Calculated properties

compound  symmetry  system  theory  remark  highest phonon wavenumber at q = 0 (without LO–TO splitting) [cm-1]
HgGe<sub>2</sub>ZnTe<sub>4</sub>  C2/m, monoclinic  -  PET-OMat-S (machine-learned potential)  without LO-TO splitting  153
YScIn<sub>2</sub>N<sub>4</sub>  I4/mmm, tetragonal  pressurized to 8 GPa  DFT (PBEsol)  without LO-TO splitting  514